formula  space group  method  formation energy per atom [eV atom⁻¹]
Pr2ZnO4  C2/m  r²SCAN  -2.9
cubic ScMnNi4  F-43m  r²SCAN  -0.4
monoclinic Li2ReO3  C2/m  r²SCAN  -1.9
Ba2CrO2(CO3)  Pmc21  r2SCAN+U+rVV10  -2.5
LaPtBi  P63mc  r²SCAN  -1.1
SrHgSe2  R-3m  r²SCAN  -1.2
monoclinic NbSeBr  C2/m  r²SCAN  -1.1
K2Au2TeSe  P-62m  PBE  -0.7